At the DFT-PBE level, sinoite (disilicon dinitride oxide) (uniaxial strain ε = +2% along [010]) shows a calculated band gap of 4.9 eV. According to DFT (LDA), a sheet of GeBiInTe4 has a calculated band gap of 0.4 eV. According to hybrid DFT (HSE06), AlN (Fm-3m) has a calculated band gap of 6.1 eV. As measured, AlN (phase not stated) has a band gap of 6.2 eV (298 K, second group's measurement, ±0.1 eV, optical absorption). At the DFT (LDA) level, YAl5N6 (P-3m1) (cell parameters taken from YGa5N6) shows a calculated band gap of 0.5 eV.